Relaxed structures from a DFT study of these cases:
- an N vacancy with added 2 H near the interface of Al2O3 on GaN(0001)
- an N vacancy near the interface of Al2O3 on GaN(0001)

They can include metastable forms and reference structures, such as a clean host or a free molecule. Learned potentials proposed many of the starting structures, and made any amorphous part.

A periodic cell (Al52Ga75H6N74O79, charge +1), relaxed in r2SCAN:
286
Lattice="11.4785 0 0 -0.4415 11.47 0 -0.3313 -0.3754 23.6772" pbc="T T T"
N 2.534 3.98 0.037
N 7.853 5.493 0.043
N 0.794 10.075 0.043
N 8.726 2.447 0.102
N 10.925 4.769 0.078
N 6.534 0.162 0.23
N 0.331 1.674 0.174
N 4.743 6.258 0.175
N 1.679 7.046 0.25
N 6.963 8.546 0.159
N 3.903 9.352 0.194
N 10.045 7.827 0.302
N 9.15 10.88 0.286
Ga 5.158 1.477 0.663
Ga 2.156 2.177 0.672
Ga 10.464 2.994 0.738
Ga 7.348 3.732 0.666
Ga 4.306 4.457 0.734
Ga 1.207 5.195 0.708
Ga 2.545 10.619 0.738
Ga 8.294 0.724 0.843
Ga 9.571 5.994 0.788
Ga 6.551 6.744 0.774
Ga 3.479 7.564 0.807
Ga 0.34 8.349 0.824
Ga 5.669 9.821 0.823
Ga 10.962 11.328 0.789
Ga 8.682 9.078 0.889
N 2.109 2.174 2.649
N 1.2 5.171 2.638
N 5.186 1.442 2.66
N 10.488 2.947 2.696
N 7.392 3.729 2.672
N 4.299 4.489 2.707
N 9.61 6.013 2.749
N 6.516 6.786 2.743
N 2.543 10.613 2.709
N 10.954 11.358 2.734
N 8.285 0.682 2.772
N 3.411 7.549 2.776
N 0.372 8.304 2.792
N 8.732 9.08 2.819
N 5.647 9.848 2.764
Ga 1.647 6.933 3.221
Ga 3.436 0.93 3.331
Ga 0.349 1.688 3.338
Ga 5.638 3.216 3.325
Ga 2.546 3.941 3.317
Ga 10.919 4.718 3.344
Ga 6.506 0.185 3.361
Ga 8.716 2.476 3.357
Ga 7.835 5.498 3.354
Ga 4.75 6.268 3.359
Ga 10.067 7.793 3.393
Ga 6.958 8.567 3.406
Ga 3.869 9.359 3.368
Ga 0.803 10.112 3.399
Ga 9.179 10.882 3.395
H 1.499 6.364 4.828
N 6.529 0.212 5.312
N 3.439 0.949 5.294
N 0.343 1.718 5.302
N 8.727 2.477 5.317
N 5.641 3.254 5.289
N 2.554 3.945 5.288
N 10.898 4.726 5.308
N 7.845 5.54 5.311
N 4.702 6.331 5.324
N 3.913 9.425 5.32
N 0.786 10.188 5.342
N 9.187 10.89 5.347
N 10.135 7.816 5.354
N 6.983 8.597 5.352
Ga 5.194 1.472 5.947
Ga 4.306 4.514 5.929
Ga 1.18 5.101 5.941
H 1.862 7.857 5.871
Ga 11.376 -0.033 5.998
Ga 8.291 0.695 5.965
Ga 2.108 2.178 5.971
Ga 10.481 2.951 5.975
Ga 7.406 3.753 5.951
Ga 9.615 6.036 5.971
Ga 6.529 6.81 5.959
Ga 8.759 9.103 5.983
Ga 5.678 9.915 5.968
Ga 2.561 10.664 5.984
Ga 3.548 7.703 6.05
Ga 0.306 8.499 6.093
N 8.302 0.687 7.916
N 5.18 1.468 7.893
N 2.097 2.22 7.929
N 10.524 2.973 7.933
N 7.419 3.756 7.899
N 4.318 4.531 7.867
N 1.227 5.304 7.882
N 9.612 6.042 7.914
N 6.547 6.829 7.898
N 8.771 9.106 7.928
N 5.644 9.904 7.912
N 2.538 10.648 7.93
N -0.071 -0.072 7.952
N 3.46 7.602 7.956
N 0.334 8.354 8
Ga 8.741 2.47 8.547
Ga 5.64 3.249 8.508
Ga 2.578 4 8.532
Ga 4.789 6.304 8.517
Ga 6.983 8.634 8.528
Ga 6.521 0.227 8.566
Ga 3.43 0.957 8.591
Ga 0.35 1.692 8.638
Ga 10.906 4.77 8.571
Ga 7.848 5.54 8.564
Ga 1.686 7.088 8.578
Ga 10.052 7.802 8.618
Ga 3.88 9.409 8.578
Ga 9.199 10.898 8.592
Ga 0.798 10.131 8.656
N 5.634 3.271 10.43
N 4.792 6.334 10.427
N 6.494 0.269 10.508
N 3.402 0.946 10.54
N 8.746 2.472 10.479
N 2.599 3.999 10.487
N 10.887 4.763 10.538
N 7.823 5.548 10.521
N 6.996 8.682 10.455
N 3.862 9.401 10.502
N 9.224 10.903 10.535
N 0.348 1.654 10.626
N 1.704 7.047 10.551
N 10.071 7.768 10.557
N 0.808 10.044 10.602
Ga 1.229 5.237 11.009
Ga 10.48 2.948 11.145
Ga 7.395 3.735 11.056
Ga 4.38 4.57 11.076
Ga 6.522 6.883 11.085
Ga 3.499 7.606 11.095
Ga 8.777 9.129 11.113
Ga 5.647 9.943 11.077
Ga 8.287 0.69 11.185
Ga 5.151 1.538 11.175
Ga 2.126 2.234 11.202
Ga 2.545 10.636 11.231
Ga -0.067 -0.176 11.322
Ga 9.541 6.033 11.285
Ga 0.344 8.255 11.265
H 8.322 0.635 12.717
O 1.1 5.05 12.833
O 6.599 7.398 12.844
O 4.787 1.952 12.945
O 7.318 3.379 12.875
O 4.775 4.788 12.915
O 3.894 7.525 12.891
O 9.084 8.98 12.936
O 5.353 10.014 12.887
O 1.84 2.476 13.035
O 10.397 3.022 13.077
O 9.045 6.14 13.136
O -0.243 10.731 13.111
O 2.565 10.847 13.105
O 0.234 7.869 13.163
Al 5.605 3.319 13.75
Al 8.157 7.684 13.678
Al 0.512 3.609 13.793
Al 5.311 8.398 13.816
Al 8.728 2.91 13.889
Al 4.04 6.081 13.917
Al 0.845 6.396 13.945
Al 4.177 10.906 13.946
Al 10.579 9.221 14.086
Al 1.142 11.148 14.332
Al 2.848 2.409 14.517
O 8.658 1.337 14.753
O -0.279 5.241 14.829
O 2.44 6.203 14.754
Al 9.349 5.739 14.917
O 6.974 8.632 14.861
O 5.536 0.487 15.014
O 4.123 3.603 14.994
O 4.263 9.433 14.975
O 5.091 6.868 15.066
O 9.649 7.63 15.106
O 0.428 0.789 15.204
O 3.046 0.755 15.221
O 6.657 2.986 15.224
O 8.978 4.026 15.185
O 0.714 9.62 15.237
O 9.449 10.261 15.234
O 1.367 3.155 15.349
Al 10.152 0.52 15.383
Al 7.027 1.184 15.595
O 7.539 5.954 15.659
Al 7.965 9.653 15.952
Al 6.508 7.329 16.133
Al 7.459 4.233 16.285
Al 4.499 0.854 16.502
Al 2.439 6.512 16.498
Al 0.634 2.006 16.645
Al -0.133 5.103 16.634
O 7.25 11.103 16.563
Al 4.332 3.97 16.724
Al 4.085 9.174 16.664
O 10.324 1.501 16.835
O 2.613 8.227 16.847
O 0.748 6.573 16.852
Al 0.974 9.059 16.888
O 9.745 5.83 16.971
Al 9.617 7.615 17.025
O 7.971 8.282 17.092
O 6.146 1.456 17.211
O 3.805 2.376 17.283
O 5.912 4.536 17.358
O 3.208 5.217 17.414
O 5.337 8.066 17.355
O 10.759 8.908 17.439
O 0.059 3.608 17.518
O 3.983 10.765 17.464
O 8.493 3.832 17.776
Al 9.513 2.453 18.042
Al 7.126 0.366 18.082
O 1.505 1.413 18.138
O 1.55 9.845 18.471
Al 9.055 5.367 18.703
O 8.478 1.176 18.769
Al 3.296 2.316 18.973
O 9.693 7.221 19.013
Al 5.071 7.678 19.065
Al 10.269 9.312 19.117
Al 1.531 -0.026 19.2
Al 5.885 4.641 19.183
O 5.901 10.789 19.258
O -0.633 11.029 19.304
Al 0.31 3.464 19.377
O 2.143 3.676 19.386
Al 2.92 5.328 19.372
O 4.641 6.012 19.418
O 1.655 6.642 19.448
O 3.742 8.809 19.434
O 8.681 10.122 19.374
Al 4.089 10.648 19.362
O 10.545 2.206 19.491
O 10.686 4.952 19.491
O 3.391 0.594 19.6
Al 9.858 0.502 19.684
O 4.812 3.27 19.664
O 7.52 5.217 19.704
Al 1.937 8.446 19.651
Al -0.207 6.671 19.83
O 6.495 8.091 19.947
Al 7.109 9.684 19.872
O 0.107 8.51 20.088
O 1.577 -0.292 21.139
O 6.713 2.054 21.34
O 0.524 3.601 21.305
O 3.035 5.147 21.303
O 3.978 10.612 21.33
O 9.322 0.628 21.417
O 3.412 2.272 21.538
Al 5.234 2.929 21.539
O 5.796 4.763 21.541
O 2.035 8.635 21.478
O 8.93 3.846 21.564
Al 7.588 5.129 21.642
O 10.784 6.324 21.57
O 7.233 9.755 21.645
Al 3.165 0.446 21.667
O 8.018 6.915 21.736
Al 2.235 3.629 21.817
O 4.829 7.635 21.755
O 10.023 9.259 21.755
Al 0.471 9.582 21.761
Al 8.328 2.121 21.889
Al 10.584 4.51 21.861
Al 6.628 8.064 21.89
Al 4.473 5.89 21.984
Al 3.662 8.994 22.008
Al 9.624 7.525 22.149
Al 8.758 10.474 22.141
H -0.023 1.273 22.829
H 6.238 -0.243 22.885
H 1.352 6.728 22.907
N 3.094 0.497 23.644
N 5.257 2.857 23.649

A periodic cell (Al52Ga75H6N74O79, charge +3), relaxed in r2SCAN:
286
Lattice="11.4785 0 0 -0.4415 11.47 0 -0.3313 -0.3754 23.6772" pbc="T T T"
N 2.527 3.995 0.046
N 7.852 5.492 0.041
N 0.79 10.095 0.033
N 8.729 2.455 0.103
N 10.927 4.781 0.074
N 6.535 0.17 0.222
N 0.325 1.685 0.171
N 4.753 6.259 0.156
N 6.958 8.552 0.152
N 3.904 9.366 0.173
N 1.678 7.068 0.268
N 10.026 7.832 0.292
N 9.147 10.89 0.279
Ga 5.157 1.479 0.643
Ga 2.152 2.177 0.63
Ga 10.461 3.009 0.727
Ga 7.349 3.732 0.651
Ga 4.319 4.459 0.697
Ga 1.197 5.213 0.684
Ga 6.56 6.748 0.747
Ga 3.512 7.579 0.749
Ga 2.543 10.624 0.712
Ga 8.293 0.732 0.83
Ga 9.565 5.997 0.768
Ga 0.306 8.383 0.773
Ga 5.67 9.831 0.799
Ga 10.953 11.34 0.772
Ga 8.671 9.091 0.868
N 2.099 2.173 2.641
N 5.181 1.437 2.656
N 10.499 2.971 2.703
N 7.392 3.725 2.671
N 4.305 4.485 2.69
N 1.207 5.245 2.694
N 9.608 6.012 2.74
N 6.53 6.787 2.725
N 2.537 10.613 2.701
N 10.95 11.368 2.733
N 8.284 0.689 2.768
N 3.447 7.557 2.751
N 0.336 8.336 2.762
N 8.72 9.09 2.804
N 5.644 9.852 2.752
Ga 1.663 7.042 3.004
Ga 2.542 3.933 3.187
Ga 6.508 0.186 3.346
Ga 3.437 0.928 3.303
Ga 0.338 1.692 3.318
Ga 8.72 2.48 3.346
Ga 5.643 3.205 3.305
Ga 7.836 5.49 3.337
Ga 4.785 6.257 3.315
Ga 3.874 9.37 3.338
Ga 10.915 4.742 3.351
Ga 10.032 7.793 3.366
Ga 6.953 8.57 3.384
Ga 0.796 10.123 3.379
Ga 9.17 10.884 3.377
H 2.833 5.218 4.852
N 2.577 4.288 5.218
N 6.517 0.186 5.303
N 3.428 0.941 5.284
N 0.349 1.707 5.298
N 8.743 2.465 5.312
N 5.652 3.214 5.282
N 10.913 4.752 5.322
N 7.842 5.509 5.3
N 4.759 6.284 5.296
N 10.061 7.796 5.329
N 6.965 8.59 5.336
N 3.864 9.361 5.304
N 0.792 10.09 5.336
N 9.184 10.881 5.334
H 1.5 7.015 5.537
Ga 11.364 -0.089 5.998
Ga 8.287 0.682 5.964
Ga 5.202 1.444 5.957
Ga 2.061 2.003 6.042
Ga 10.48 2.947 5.992
Ga 7.422 3.727 5.957
Ga 4.433 4.488 5.999
Ga 9.579 6.024 5.981
Ga 6.573 6.802 5.956
Ga 3.671 7.641 6.044
Ga 8.729 9.103 5.979
Ga 5.668 9.895 5.964
Ga 2.549 10.614 5.989
Ga 1.079 5.167 6.117
Ga 0.227 8.412 6.053
N -0.069 -0.091 7.941
N 8.296 0.666 7.91
N 5.177 1.449 7.892
N 2.099 2.215 7.926
N 10.521 2.956 7.938
N 7.418 3.737 7.9
N 4.324 4.508 7.894
N 9.603 6.02 7.919
N 6.539 6.814 7.89
N 3.423 7.571 7.905
N 0.347 8.313 7.947
N 8.768 9.089 7.919
N 5.63 9.879 7.899
N 2.531 10.635 7.92
N 1.206 5.266 7.991
Ga 5.655 3.217 8.539
Ga 4.789 6.293 8.535
Ga 6.98 8.62 8.537
Ga 6.519 0.202 8.572
Ga 3.443 0.93 8.611
Ga 8.734 2.444 8.562
Ga 2.589 3.981 8.579
Ga 10.864 4.742 8.637
Ga 7.837 5.523 8.583
Ga 1.672 7.07 8.617
Ga 10.045 7.783 8.621
Ga 3.87 9.39 8.575
Ga 0.792 10.101 8.647
Ga 9.193 10.879 8.598
Ga 0.329 1.67 8.663
N 5.636 3.251 10.444
N 4.783 6.324 10.429
N 6.489 0.252 10.505
N 3.399 0.926 10.54
N 8.746 2.451 10.486
N 2.603 3.978 10.507
N 7.815 5.535 10.53
N 6.99 8.669 10.454
N 3.854 9.378 10.487
N 9.222 10.887 10.531
N 0.347 1.637 10.628
N 10.875 4.744 10.576
N 1.701 7.033 10.563
N 10.07 7.753 10.55
N 0.8 10.019 10.585
Ga 1.226 5.218 11.032
Ga 7.399 3.718 11.073
Ga 4.386 4.554 11.097
Ga 6.517 6.873 11.104
Ga 3.494 7.595 11.115
Ga 8.773 9.115 11.121
Ga 5.638 9.928 11.088
Ga 8.281 0.668 11.198
Ga 5.15 1.518 11.191
Ga 2.125 2.21 11.221
Ga 10.474 2.924 11.18
Ga 2.536 10.611 11.233
Ga 9.532 6.025 11.312
Ga 0.335 8.239 11.284
Ga -0.512 11.27 11.332
H 8.311 0.593 12.727
O 1.111 5.039 12.846
O 4.768 1.948 12.949
O 7.322 3.354 12.878
O 4.802 4.788 12.915
O 6.595 7.405 12.85
O 3.899 7.521 12.898
O 9.085 8.967 12.936
O 5.326 10.024 12.885
O 1.836 2.457 13.035
O 10.402 3.01 13.094
O 9.038 6.134 13.145
O -0.243 10.717 13.112
O 2.55 10.825 13.091
O 0.231 7.848 13.159
Al 8.151 7.682 13.697
Al 5.612 3.306 13.761
Al 0.52 3.602 13.81
Al 5.305 8.415 13.83
Al 8.728 2.909 13.913
Al 4.061 6.077 13.922
Al 0.861 6.391 13.96
Al 4.152 10.931 13.963
Al 10.574 9.208 14.105
Al 1.14 11.116 14.345
Al 2.867 2.384 14.504
O 2.461 6.188 14.749
O 8.672 1.331 14.756
O -0.264 5.236 14.84
Al 9.359 5.741 14.93
O 6.971 8.643 14.865
O 5.561 0.493 15.012
O 4.132 3.595 14.985
O 4.26 9.448 14.98
O 5.093 6.875 15.077
O 9.641 7.632 15.108
O 3.087 0.718 15.188
O 0.452 0.763 15.236
O 6.673 2.987 15.225
O 8.98 4.035 15.194
O 0.706 9.575 15.229
O 9.451 10.266 15.237
O 1.392 3.134 15.344
Al 10.17 0.524 15.398
Al 7.046 1.184 15.602
O 7.549 5.968 15.672
Al 7.964 9.664 15.955
Al 6.51 7.339 16.145
Al 7.457 4.243 16.287
Al 4.524 0.855 16.501
Al 2.477 6.528 16.484
Al -0.1 5.157 16.645
O 7.26 11.113 16.576
Al 0.65 2.033 16.653
Al 4.324 3.968 16.715
Al 4.099 9.192 16.67
O 10.337 1.562 16.821
O 0.76 6.67 16.782
O 2.651 8.228 16.859
Al 0.963 8.964 16.873
O 9.769 5.84 16.985
Al 9.596 7.621 17.034
O 7.961 8.296 17.1
O 6.155 1.469 17.215
O 3.801 2.371 17.264
O 5.901 4.543 17.348
O 3.19 5.211 17.416
O 5.342 8.077 17.366
O 10.74 8.905 17.439
O 0.133 3.668 17.527
O 3.996 10.777 17.476
O 8.49 3.848 17.78
Al 9.489 2.457 18.044
Al 7.123 0.372 18.089
O 1.523 1.436 18.152
O 1.539 9.824 18.455
Al 9.053 5.372 18.714
O 8.479 1.176 18.773
Al 3.268 2.307 18.945
O 9.68 7.209 19.029
Al 5.068 7.683 19.068
Al 10.278 9.337 19.105
Al 1.54 -0.035 19.178
Al 5.876 4.636 19.168
O 5.907 10.792 19.265
O -0.627 11.049 19.283
Al 0.314 3.471 19.375
O 2.15 3.676 19.424
Al 2.909 5.335 19.367
O 4.633 6.014 19.428
O 1.633 6.644 19.428
O 8.693 10.132 19.398
Al 4.099 10.656 19.366
O 10.543 2.221 19.475
O 10.672 4.946 19.539
O 3.744 8.815 19.462
O 3.39 0.595 19.605
Al 1.931 8.449 19.642
Al 9.867 0.515 19.684
O 4.806 3.263 19.654
O 7.508 5.215 19.703
Al -0.219 6.682 19.843
O 6.496 8.091 19.948
Al 7.115 9.684 19.866
O 0.096 8.521 20.09
O 1.576 -0.292 21.13
O 6.713 2.045 21.345
O 0.517 3.586 21.318
O 3.016 5.17 21.31
O 3.984 10.627 21.334
O 9.336 0.642 21.421
Al 5.232 2.923 21.508
O 5.791 4.751 21.543
O 2.026 8.63 21.478
Al 3.164 0.452 21.642
O 3.416 2.278 21.558
O 8.924 3.849 21.57
Al 7.579 5.126 21.622
O 10.795 6.34 21.589
O 7.232 9.758 21.644
O 8.01 6.91 21.736
Al 0.464 9.588 21.739
Al 2.233 3.635 21.789
Al 10.58 4.519 21.824
O 4.83 7.638 21.755
O 10.023 9.266 21.767
Al 8.33 2.125 21.881
Al 6.626 8.068 21.875
Al 4.476 5.893 21.95
Al 3.661 9 21.971
Al 9.611 7.532 22.131
Al 8.757 10.482 22.126
H -0.043 1.285 22.826
H 6.24 -0.234 22.877
H 1.346 6.743 22.921
N 3.091 0.502 23.64
N 5.262 2.854 23.649

A periodic cell (Al52Ga75H6N74O79, charge +3), relaxed in r2SCAN:
286
Lattice="11.4785 0 0 -0.4415 11.47 0 -0.3313 -0.3754 23.6772" pbc="T T T"
N 7.887 5.497 0.049
N 8.758 2.456 0.104
N 2.549 3.998 0.078
N 10.973 4.791 0.104
N 6.557 0.173 0.222
N 0.354 1.681 0.183
N 4.777 6.262 0.174
N 1.772 7.006 0.175
N 10.087 7.837 0.246
Ga 0.424 8.324 0.166
N 6.993 8.552 0.155
N 3.923 9.364 0.179
N 9.17 10.885 0.274
Ga 5.179 1.485 0.657
Ga 2.179 2.185 0.679
Ga 10.488 3.006 0.741
Ga 7.373 3.733 0.662
Ga 4.337 4.459 0.736
Ga 2.579 10.636 0.71
Ga 8.314 0.735 0.835
Ga 1.238 5.2 0.778
Ga 9.6 5.994 0.78
Ga 6.586 6.746 0.76
Ga 3.547 7.58 0.804
Ga 5.697 9.833 0.805
Ga 10.968 11.337 0.771
Ga 8.713 9.091 0.873
H 0.145 8.139 2.054
N 5.194 1.431 2.658
N 2.121 2.189 2.664
N 10.515 2.97 2.709
N 7.407 3.718 2.673
N 4.318 4.482 2.713
N 6.548 6.782 2.731
N 2.537 10.607 2.69
N 10.964 11.358 2.724
N 8.302 0.682 2.769
N 1.24 5.251 2.753
N 9.624 6.015 2.75
N 3.456 7.558 2.765
N 8.739 9.078 2.807
N 5.655 9.853 2.752
N 0.351 8.275 3.039
Ga 3.447 0.93 3.326
Ga 0.361 1.696 3.339
Ga 5.654 3.201 3.323
Ga 2.574 3.944 3.339
Ga 7.844 5.477 3.349
Ga 4.798 6.249 3.337
Ga 1.75 6.976 3.346
Ga 3.884 9.371 3.348
Ga 6.52 0.186 3.355
Ga 8.735 2.476 3.356
Ga 10.938 4.737 3.372
Ga 6.953 8.567 3.39
Ga 0.811 10.154 3.407
Ga 9.184 10.88 3.393
Ga 9.963 7.762 3.48
H 1.797 6.988 5.185
N 6.522 0.179 5.307
N 3.432 0.917 5.291
N 0.354 1.696 5.306
N 8.742 2.463 5.316
N 5.646 3.217 5.287
N 2.555 3.969 5.308
N 10.94 4.753 5.334
N 7.861 5.504 5.308
N 4.767 6.271 5.298
N 6.954 8.58 5.338
N 3.858 9.358 5.306
N 0.791 10.113 5.35
N 9.19 10.872 5.345
N 10.029 7.789 5.4
Ga 4.333 4.479 5.943
Ga 11.369 -0.046 6.014
Ga 8.286 0.681 5.969
Ga 5.194 1.442 5.954
Ga 2.118 2.154 5.985
Ga 10.487 2.93 5.991
Ga 7.406 3.723 5.959
Ga 9.595 5.993 6.021
Ga 6.565 6.781 5.961
Ga 3.64 7.615 6.005
Ga 8.688 9.116 6.013
Ga 5.652 9.888 5.967
Ga 2.556 10.633 6.004
Ga 1.174 4.997 6.083
Ga 0.129 8.525 6.111
N 8.295 0.663 7.913
N 5.176 1.443 7.892
N 2.098 2.196 7.934
N 10.523 2.947 7.939
N 7.418 3.732 7.9
N 4.316 4.503 7.871
N 9.604 6.009 7.944
N 6.54 6.808 7.893
N 3.415 7.564 7.881
N 8.762 9.089 7.941
N 5.627 9.873 7.902
N 2.532 10.626 7.932
N -0.073 -0.1 7.955
N 1.219 5.254 7.958
N 0.343 8.31 7.959
Ga 5.644 3.221 8.519
Ga 4.78 6.278 8.513
Ga 6.969 8.611 8.543
Ga 6.513 0.201 8.571
Ga 3.432 0.933 8.607
Ga 8.736 2.443 8.561
Ga 2.597 3.956 8.58
Ga 10.881 4.733 8.627
Ga 7.83 5.513 8.587
Ga 1.678 7.049 8.594
Ga 10.035 7.773 8.635
Ga 3.865 9.376 8.568
Ga 9.19 10.882 8.608
Ga 0.352 1.668 8.658
Ga 0.8 10.107 8.662
N 5.636 3.253 10.432
N 4.779 6.322 10.414
N 6.488 0.248 10.505
N 3.401 0.925 10.546
N 8.745 2.449 10.487
N 2.603 3.975 10.514
N 7.813 5.532 10.531
N 1.697 7.029 10.547
N 6.988 8.664 10.458
N 3.852 9.371 10.486
N 9.219 10.888 10.538
N 0.351 1.636 10.635
N 10.88 4.741 10.57
N 10.069 7.754 10.558
N 0.803 10.019 10.594
Ga 1.229 5.216 11.028
Ga 7.396 3.715 11.067
Ga 4.386 4.554 11.088
Ga 6.51 6.867 11.097
Ga 3.491 7.586 11.108
Ga 8.769 9.116 11.12
Ga 5.636 9.924 11.08
Ga 8.277 0.669 11.199
Ga 5.152 1.522 11.186
Ga 2.128 2.21 11.232
Ga 10.476 2.922 11.171
Ga 2.543 10.614 11.233
Ga 9.532 6.019 11.302
Ga 0.34 8.238 11.278
Ga -0.513 11.276 11.326
H 8.303 0.601 12.729
O 1.112 5.048 12.848
O 6.588 7.398 12.846
O 4.79 1.957 12.945
O 7.327 3.373 12.881
O 4.796 4.794 12.909
O 3.881 7.504 12.897
O 9.082 8.972 12.935
O 5.331 10.003 12.883
O 1.835 2.471 13.056
O 10.398 3.02 13.089
O 9.034 6.139 13.136
O -0.243 10.725 13.105
O 2.56 10.847 13.098
O 0.236 7.865 13.163
Al 8.144 7.686 13.683
Al 5.613 3.322 13.752
Al 0.51 3.611 13.807
Al 5.295 8.391 13.822
Al 8.731 2.915 13.906
Al 4.037 6.062 13.933
Al 0.852 6.399 13.955
Al 4.169 10.909 13.951
Al 10.577 9.221 14.088
Al 1.141 11.159 14.323
Al 2.846 2.422 14.539
O 8.663 1.34 14.755
O -0.283 5.252 14.833
O 2.438 6.208 14.774
Al 9.349 5.743 14.909
O 6.969 8.636 14.864
O 5.546 0.487 15.01
O 4.12 3.636 14.985
O 4.249 9.431 14.976
O 5.092 6.864 15.069
O 9.658 7.629 15.101
O 0.426 0.8 15.193
O 3.054 0.76 15.216
O 6.663 2.997 15.228
O 8.994 4.029 15.201
O 0.717 9.633 15.23
O 9.449 10.257 15.233
Al 10.151 0.517 15.387
O 1.361 3.171 15.37
Al 7.033 1.189 15.596
O 7.552 5.963 15.65
Al 7.958 9.663 15.953
Al 6.51 7.328 16.133
Al 7.473 4.241 16.293
Al 4.512 0.86 16.497
Al 2.434 6.511 16.518
Al 0.625 2.008 16.641
Al -0.146 5.092 16.637
O 7.261 11.118 16.571
Al 4.349 3.991 16.715
Al 4.082 9.176 16.665
O 10.331 1.479 16.851
O 0.755 6.53 16.901
O 2.602 8.232 16.871
Al 0.985 9.107 16.885
O 9.747 5.849 17.003
Al 9.624 7.628 16.998
O 7.981 8.291 17.095
O 6.15 1.468 17.21
O 3.817 2.395 17.26
O 5.926 4.56 17.355
O 3.234 5.232 17.433
O 5.337 8.069 17.354
O 10.776 8.904 17.433
O 0.008 3.599 17.537
O 3.989 10.773 17.46
O 8.503 3.845 17.789
Al 9.549 2.478 18.042
Al 7.145 0.396 18.086
O 1.522 1.442 18.127
O 1.571 9.887 18.463
Al 9.064 5.378 18.717
O 8.493 1.207 18.776
Al 3.299 2.339 18.942
O 9.702 7.247 19.063
Al 5.079 7.687 19.06
Al 10.259 9.313 19.097
Al 1.537 0.012 19.181
Al 5.896 4.649 19.172
Al 4.103 10.678 19.346
O 5.911 10.817 19.257
O -0.622 11.028 19.308
Al 0.32 3.473 19.392
O 2.149 3.693 19.389
Al 2.933 5.34 19.373
O 4.655 6.024 19.45
O 3.762 8.831 19.443
O 8.684 10.141 19.373
O 10.566 2.211 19.512
O 10.696 4.966 19.542
O 1.678 6.663 19.465
O 3.417 0.634 19.597
Al 1.963 8.468 19.619
Al 9.869 0.514 19.676
O 4.817 3.288 19.662
O 7.527 5.215 19.716
Al -0.175 6.693 19.82
O 6.498 8.108 19.946
Al 7.109 9.703 19.86
O 0.129 8.547 20.064
O 1.589 -0.205 21.108
O 6.742 2.088 21.349
O 0.547 3.611 21.33
O 3.028 5.172 21.329
O 3.992 10.645 21.328
O 9.341 0.641 21.418
Al 5.251 2.944 21.527
O 2.035 8.692 21.456
Al 3.193 0.486 21.643
O 3.438 2.305 21.571
O 8.964 3.867 21.589
O 5.804 4.764 21.562
Al 7.591 5.114 21.633
O 10.825 6.376 21.591
Al 0.477 9.673 21.627
O 7.235 9.765 21.641
O 7.986 6.906 21.726
O 10.02 9.271 21.724
Al 2.251 3.645 21.841
O 4.829 7.651 21.763
Al 8.361 2.137 21.883
Al 10.616 4.537 21.857
Al 6.618 8.08 21.874
Al 4.49 5.901 21.969
Al 9.571 7.538 22.047
Al 3.671 9.022 21.979
Al 8.757 10.49 22.123
H 0.002 1.29 22.837
H 1.599 6.503 22.846
H 6.258 -0.227 22.877
N 3.111 0.514 23.642
N 0.496 9.757 23.624
N 5.283 2.862 23.661
